{"formula": "cubic zirconium(III) nitride", "sg": "Fm3̄m, cubic", "case": "S interstitial, S kicks out one N and occupies its site, S₂ partial pressure of 1 bar, neglecting compound formation", "xc": "r2SCAN+rVV10 on rescaled r2SCAN geometries", "remark": "not checked against measurements; the lowest interstitial has a host atom off its site, which may take a high barrier to reach; in the undisturbed crystal it would dissolve less, bind to vacancies much more strongly and perhaps move faster; the small cell strains the interstitial, raising its energy", "log10 of the equilibrium concentration of dissolved S in atoms per host atom at 100 °C": -63.1, "log10 of the equilibrium concentration of dissolved S in atoms per host atom at 400 °C": -36.8, "log10 of the equilibrium concentration of dissolved S in atoms per host atom at 800 °C": -24.6}
{"formula": "vacuum-separated Hf₀.₅Zr₀.₅O₂ (010) slab containing 6 cation planes and constructed from the non-centrosymmetric orthorhombic structure (space group Pca2_1)", "case": "polar axis c, Hf and Zr in alternate planes, 2×1 cell, bare, doped with 2 Gd for Hf and 1 O vacancy per 53 Å² cell, dopants in the outermost cation layer", "xc": "LDA on r2SCAN+rVV10 geometries", "remark": "not checked against measurements", "dopant formation energy with bixbyite Gd₂O₃ as source and monoclinic HfO₂ as sink [eV per Gd]": -0.298, "Δ(E_vac,near − E_vac,far) on doping (faces near to and far from the dopants) [eV]": -1.63}
{"formula": "hexagonal carborundum", "sg": "P6₃mc, hexagonal", "case": "Si on the C sublattice at the Si-terminated core of the 90° basal-plane Shockley partial, 4H polytype, Burgers vector 1/3⟨1-100⟩, line along ⟨11-20⟩, glide plane (0001), core structure: glide set, with the double-period reconstruction, one defect per 12.3 Å of line", "xc": "HSE06 on r2SCAN geometries", "remark": "the same calculation in r2SCAN missed its lab check in Si", "binding energy to the dislocation (positive = attractive) at a Fermi level 0.6 eV above the VBM [eV]": 2.40, "binding energy to the dislocation (positive = attractive) at a Fermi level 2.91 eV above the VBM [eV]": 2.36}
{"formula": "beta-gallium sesquioxide", "case": "complex formed by Al incorporated on the Ga sublattice and Ca incorporated on the Ga sublattice, charge 0, spin 1/2, on the Ga site with 6 O at a mean 2.00 Å and the Ga site with 6 O at a mean 2.00 Å, about C1 symmetry, nucleus: Al with 6 O at 1.88 to 1.96 Å, part of the defect, 1.96 Å from the atom with the most spin", "xc": "DFT-HSE06", "remark": "the isotropic part lacks core polarization", "²⁷Al isotropic hyperfine coupling constant [MHz]": -16.6, "²⁷Al anisotropic hyperfine constant b (A∥ = a + 2b) [MHz]": 1.20}
{"formula": "a-InZnO (In:Zn = 1:3)", "case": "O atom (of a hydroxyl; neighbours Zn at 1.91 Å (which has 4 O), In at 2.16 Å (5 O), In at 2.17 Å (6 O); H at 1.073 Å; 1.07 Å from the defect) at interstitial H (charge +1; as a hydroxyl; nearest metals Zn at 2.4 Å, Zn at 2.5 Å, In at 2.6 Å, In at 2.7 Å and In at 2.7 Å)", "xc": "r2SCAN ΔSCF", "remark": "a learned potential made the glass; without the cell's charged background, about 0.2 eV higher per unit of positive charge", "O 1s core-level binding energy shift relative to the O average in the defect-free film [eV]": 0.99}
{"formula": "a-InZnO (In:Zn = 2:1)", "case": "In atom (bonded to 6 O; 3.76 Å from the defect) at an O vacancy holding one H (charge +1; as H on metal; the missing O was bonded to 3 In; nearest metals In at 2.1 Å, In at 2.2 Å, In at 2.5 Å, Zn at 3.1 Å and Zn at 3.1 Å)", "xc": "DFT-r2SCAN", "remark": "such values missed their lab check, which had only other elements; a learned potential made the glass", "¹¹⁵In quadrupolar coupling constant C_Q [MHz]": 203, "EFG asymmetry parameter η": 0.20}
{"formula": "electron-impact fragmentation of Pt(O₂CH)₂ gas into the positive ion Pt(O₂CH)⁺ and the negative ion O₂CH⁻", "xc": "CCSD(T)//ωB97X-D3(BJ)", "remark": "not checked against measurements", "thermochemical onset at 0 K [eV]": 9.81}
{"formula": "N/NiSi(010) (single adatom, clean surface, Pnma setting with b shortest)", "xc": "r2SCAN+rVV10", "remark": "not checked against measurements; the thin slab distorts; the surface is metastable, as it has a lower form", "energy of adsorption from the free atom (negative for stable adsorption) [eV]": -5.975}
{"formula": "alpha-quartz GeO2", "sg": "P3121", "case": "Mo migration by the interstitial mechanism, path: the lowest for long-range travel along one line, charge +2", "xc": "DFT-HSE06", "remark": "a rival form or path lies close; the supercell may bias an open shell's anisotropy; not checked against measurements", "lowest eigenvalue of the saddle-point elastic dipole tensor relative to the orientation-averaged ground state (positive for lattice expansion) [eV]": -5.5, "middle eigenvalue of ΔP = P_saddle − ⟨P_ground state⟩, with ⟨ ⟩ the average over orientations (positive for lattice expansion) [eV]": -1.8, "largest principal value of the saddle-point elastic dipole tensor relative to the orientationally averaged ground-state dipole tensor (positive for lattice expansion) [eV]": 2.7}
{"formula": "an antiparallel bilayer of MgBr2 on HfSe2 in AbC CbA stacking", "case": "sites lettered from the bottom, anions in capitals, strained to a common lattice", "xc": "optB86b-vdW", "remark": "not checked against measurements; sensitive to the choice of valence shells", "relative energy ΔE (reference: AbC AcB stacking) [meV per unit cell]": 63.19, "interlayer separation measured between the facing planes of atoms [Å]": 3.746}
{"formula": "cubic cobalt monosilicide", "sg": "P2₁3, cubic", "case": "B20 structure, (001)[010] shear, other stresses relaxed", "xc": "DFT-r2SCAN", "shear force per unit deformed area at 1.4% shear strain [GPa]": 1.90, "shear force per unit deformed area at 3.5% shear strain [GPa]": 4.70, "shear force per unit deformed area at 7% shear strain [GPa]": 9.13, "shear force per unit deformed area at 10.5% shear strain [GPa]": 13.0, "shear force per unit deformed area at 14% shear strain [GPa]": 15.9, "shear force per unit deformed area at 15.8% shear strain [GPa]": 16.7}
{"formula": "cubic ordered AlSb₀.₁₂₅As₀.₈₇₅", "sg": "F4̄3m, cubic", "case": "Zr incorporated on the Al sublattice, ordered alloy, 16e site, 4 As neighbours at a mean 2.48 Å", "xc": "DD-RSH-CAM", "closest zirconium–arsenic distance, charge state +1 [Å]": 2.60, "displacement of Zr from the lattice site in charge state +1 [Å]": 0.07, "closest zirconium–arsenic distance, charge state 0 [Å]": 2.63, "displacement of Zr from the lattice site in charge state 0 [Å]": 0.03}
{"formula": "a-InGaZnO₄ obtained at a quenching rate of 3 K ps⁻¹", "case": "O atom (bonded to 1 In, 1 Ga and 1 Zn; 3.02 Å from the defect) at an O vacancy holding one H (charge -1; as H on metal; the missing O was bonded to 1 In, 1 Ga and 1 Zn; nearest metals Zn at 1.7 Å, In at 2.0 Å, Ga at 2.6 Å, Ga at 3.4 Å and Ga at 3.6 Å)", "xc": "LAK on r2SCAN geometries", "remark": "such values missed their lab check; a learned potential made the glass; metals trap two of the electrons, and in HSE06 such forms are almost never as stable as charge +1", "¹⁷O NMR quadrupolar coupling parameter C_Q [MHz]": 5.03}
{"formula": "O vacancy in the interfacial region of orthorhombic HfO₂(100) on amorphous SiO₂", "case": "layer: amorphous SiO₂, distance from interface 1: 5.7 Å, bonded atoms: 2 Si", "xc": "HISS", "remark": "one site in one model; includes a wider rearrangement of the stack; not converged with the cell's size; the same calculation in HSE06 missed its lab check", "U_eff (q = 0) [eV]": 3.97, "U_eff (q = -1) [eV]": -0.61}
{"formula": "crystalline PbF₂", "sg": "Fm-3m", "case": "etch reaction PbF2(s) + 2 HBr(g) → PbBr2(g) + 2 HF(g)", "xc": "r2SCAN+rVV10", "overall energy of reaction per atom etched [eV]": 1.35}
{"formula": "reaction Al(C₂H₅)₃* → Al(C₂H₅)₂* + C₂H₅* on Al-terminated Al₃Ta(110) precovered with 2.9 N(CH₃)₂ per nm²", "case": "cell cross-section 1.4 nm^2", "xc": "optB88-vdW//rev-vdW-DF2", "remark": "the same calculation in rev-vdW-DF2 missed its lab check on clean surfaces' barriers; the layer rearranges into a higher form than its reference, and a lower one may exist; any barrier to entering the layer is left out", "transition-state energy referenced to the vapor-phase reactant [eV]": -0.59}
{"formula": "amorphous Hf2Si2O5N2", "case": "reaction Si-O + H2 → Si-H + H-O of one molecule with one Si-O bond, at one 1.64 Å bond picked for a low transition state, with the attacked Si bonded to 3 O and 1 N, and the leaving O to 1 Si and 2 Hf at angles of 90° and 138° to the bond", "xc": "PBE0-D3(BJ) on r2SCAN+rVV10 geometries", "remark": "a learned potential made the glass; the attacked bond doesn't fully break", "theoretical Γ-point band gap of the cell at the transition state [eV]": 5.00, "theoretical supercell band gap at Γ in the product state [eV]": 5.03}
{"formula": "hydroxylated rutile SnO2(110), with 4.7 terminal OH and 4.7 bridging OH per nm²", "case": "reaction O-GaCl2* + H2O → O-GaCl(OH)* + HCl (co-reactant's ligand exchange; following O-H* + GaCl3 → O-GaCl2* + HCl; the grafted Ga is bonded to one O and one OH of the surface), 1.29 nm² cell", "xc": "transition-state theory on rev-vdW-DF2//r2SCAN+rVV10", "remark": "r2SCAN+rVV10 missed its lab check on barriers; sensitive to the slab's thickness; the products lie above the transition state", "log₁₀ of the rate of crossing the barrier from the gas, per free site, in s⁻¹, at p = 1 Torr and T = 100 °C": 0.5, "log₁₀ of the rate of crossing the barrier from the gas, per free site, in s⁻¹, at p = 1 Torr and T = 200 °C": 0.8, "log₁₀ of the rate of crossing the barrier from the gas, per free site, in s⁻¹, at p = 1 Torr and T = 300 °C": 1.1, "log₁₀ of the rate of crossing the barrier from the gas, per free site, in s⁻¹, at p = 1 Torr and T = 400 °C": 1.3, "log10 of the rate constant in s⁻¹ from the adsorbed state at 100 °C": 2.2, "log10 of the rate constant in s⁻¹ from the adsorbed state at 200 °C": 4.4}
{"formula": "Mg-doped Si (Fd-3m, 3.9×10²⁰ cm⁻³, 0.781 at.% substitutional Mg)", "case": "periodically doped with neutral impurities, r2SCAN cell parameters from before doping, excluding SOC", "xc": "DFT-r2SCAN", "remark": "not checked against measurements; its carriers are neither clearly free nor bound; the valence band edge is ill-defined", "theoretical mean in-gap impurity-band position ⟨EIB⟩ − E_VBM (minority spin) [eV]": 0.33, "theoretical onset of the impurity band in the gap (minority spin, VBM set to zero) [eV]": 0.22, "theoretical upper limit of the minority-spin band of impurity gap states above the valence-band maximum (VBM) [eV]": 0.46, "percentage occupancy of the spin-down (minority) impurity band in the gap [%]": 6, "Mg character of the minority-spin in-gap impurity band [%]": 6, "contribution of the atoms neighboring Mg to the minority-spin in-gap impurity band [%]": 35}
{"formula": "hydroxylated α-Al2O3(0001), with 15.3 bridging OH per nm²", "case": "N atom (in a molecule with no bond to the surface; bonded to 2 C and Si; accepting an H bond from O; one of 2 alike) of intact adsorbed SiMe2(NMe2)2, coverage 0.73 per nm²", "xc": "r2SCAN+rVV10", "internuclear distance of the nitrogen-carbon bond [Å]": 1.46, "internuclear distance of the nitrogen-silicon bond [Å]": 1.75, "hydrogen-bond distance to the H of the donor O–H group [Å]": 2.02, "height h above the top non-H atom of the adsorbate-free slab [Å]": 2.8}
{"formula": "gaseous TeCl(OSiMe3)", "case": "name: chloro(trimethylsiloxo)tellurium", "xc": "binary-encounter-Bethe (BEB) theory on Hartree-Fock orbitals with an ωB97M-V threshold", "remark": "this method missed its lab check", "peak value of the total electron ionisation cross-section Q_ion [Å²]": 20.4}
{"formula": "diamond cubic elemental silicon", "case": "complex formed by Pt at a substitutional site and Sb at a substitutional site, N↑ − N↓ equivalent to 0 μB at q = +1 and 1 μB at q = 0", "xc": "HISS", "remark": "such barriers missed their lab check, and real ones can be far lower", "electron capture barrier from Marcus theory (initial charge state +1) [eV]": 0.53, "Marcus hole-capture barrier, q = 0 [eV]": 0.44}
{"formula": "interstitial hydrogen impurity just beneath the (100) face of tungsten", "case": "H: 1.2 at./nm², strongest-binding site 2.15–4.3 Å deep", "xc": "rev-vdW-DF2", "remark": "this method missed its lab check on pure metals", "E − E(H on surface) [eV]": 1.71}
{"formula": "AlN", "sg": "P63mc", "case": "recoiling Al atom, wurtzite structure, bonded to 4 N, 192-atom cell at 0 K, kicked along [-0.73 1 -0.27 -0.28], 43° from pointing at a bonded neighbour, on a line that passes 1.0 Å from the N atom 3.5 Å ahead, one trajectory after a recoil of 88.7 eV", "xc": "RPBE on r2SCAN geometries", "remark": "not checked against measurements", "stored energy of the relaxed damage [eV]": 7.40}
{"formula": "decomposition of surface-bound MoI₄ to surface-bound MoI₃ and I on Mo(110) with 10.7 coadsorbed O atoms per nm²", "case": "cell cross-section 1.12 nm^2", "xc": "rev-vdW-DF2", "remark": "this method missed its lab check on clean surfaces' barriers; the layer rearranges into a higher form than its reference, and a lower one may exist; it may split as it lands; the layer has a lower arrangement that the search missed; the saddle has no imaginary mode on a rigid slab", "energy barrier for the surface reaction from the adsorbed initial state [eV]": 0.92}
{"formula": "Re(0001) + 5.7 Cl nm⁻² (terrace)", "case": "etch step *ReO3 + *Cl → ReO3Cl(g) (the Re is an adatom, and takes Cl from the terrace), 1.05 nm^2 surface supercell", "xc": "rev-vdW-DF2//r2SCAN+rVV10", "remark": "not checked against measurements", "E_rxn to the isolated products [eV]": 3.45, "ΔE_rxn with the product adsorbed in its lowest-energy form found [eV]": 0.64, "energy cost of releasing the gaseous product from its lowest adsorbed form found [eV]": 2.81}
{"formula": "the third transition state in the aqueous cleavage of the Si-Si bond of Si(SiH3)2F-SiH3 (a cluster model of silicon) by water (helped by NH3)", "case": "3 further explicit waters, etchant at 1 mol/L, associative path; at this point: H transfer", "xc": "ωB97M-V/SMD//B3LYP-D4", "partial charge on the central Si from IAO population analysis [e]": 1.11, "partial charge on the leaving silicon from intrinsic atomic orbital analysis [e]": -0.07}
{"formula": "2H polytype of MoSe₂ (P63/mmc) with antimony replacing 6.25% of the selenium (2.0×10²¹ dopant atoms per cm³)", "case": "bulk layered material, ordered neutral dopants, lattice constants fixed at pristine r2SCAN+rVV10 values, SOC neglected", "xc": "r2SCAN on r2SCAN+rVV10 geometries", "remark": "not checked against measurements", "net magnetic moment per dopant [μ_B]": 0.67, "local magnetic moment of Sb [μ_B]": 0.10, "spin magnetic moment on the atoms coordinating Sb [μ_B]": 0.26}
{"formula": "amorphous In-Ga-Zn oxide (In:Ga:Zn = 1:3:6)", "case": "21 Ga atoms, defect-free, quenched sample 6", "xc": "DFT-r2SCAN", "remark": "not checked against measurements; a learned potential made the glass", "average initial-state Ga 1s binding energy shift of the 19 atoms coordinated by 4 O, relative to the average over all Ga atoms [eV]": 0.00}
{"formula": "amorphous Ga-Zn oxide (Ga:Zn = 1:1)", "case": "O atom (of a hydroxyl; neighbours Ga at 1.87 Å (which has 4 O), Ga at 2.06 Å (5 O); H at 0.972 Å; 0.97 Å from the defect) at interstitial H (charge +1; as a hydroxyl; nearest metals Ga at 2.4 Å, Ga at 2.4 Å, Ga at 2.9 Å, Ga at 3.1 Å and Ga at 3.7 Å)", "xc": "r2SCAN with half a core hole", "remark": "such values missed their lab check; a learned potential made the glass", "O K-edge XANES onset shift (same atom, with defect minus without) [eV]": 1.96, "ΔE_centroid (O K-edge XAS, relative to the same atom without the defect) [eV]": 1.13}
{"formula": "ZB indium monophosphide", "case": "complex formed by C incorporated on the P sublattice and Sn incorporated on the In sublattice, most stable geometry for each charge state", "xc": "DD-r2SCAN", "relaxation volume in charge state 0 [Å^3]": -22.9, "strain derivative of the formation energy in charge state 0 under tensile biaxial strain in the (001) plane [meV/%]": 92, "strain sensitivity of the defect formation energy under [110] uniaxial tensile stress, signed minimum over orientations (q = 0) [meV/%]": 43, "dE_f/dε for uniaxial stress ∥ [110] (ε > 0 in tension, q = 0, max. over orientations) [meV/%]": 48}
{"formula": "ferroelectric orthorhombic hafnium(IV) oxide", "case": "complex formed by Mg incorporated on the Hf sublattice and the H interstitial, charge 0, spin 1/2, about C1 symmetry, nucleus: O with 2 Hf at 2.00 to 2.09 Å and 1 Mg at 2.13 Å, 2.64 Å from the atom with the most spin", "xc": "DFT-HSE06", "remark": "this charge is never the stable one; the electron may be partly the host's own", "local p-channel spin population (PAW-sphere projection) [electrons]": 0.040}